Simulation summary

r²SCAN gives trigonal PdAuSnSb (space group P3m1, no. 156) a softest optical mode frequency at q = 0 (negative if unstable) of 61.90 cm^-1.

PBE predicts that tetragonal GaAlP2 (space group P-4m2, no. 115) has an atomic volume of 21.1 Å3/atom.

PBE predicts that trigonal AlBP2 (space group P3m1, no. 156) has a softest optical mode frequency at q = 0 (negative if unstable) of 129.3 cm^-1.

r²SCAN gives tetragonal MoRu2 (space group I4/mmm, no. 139) an atomic volume of 14.3 Å3/atom.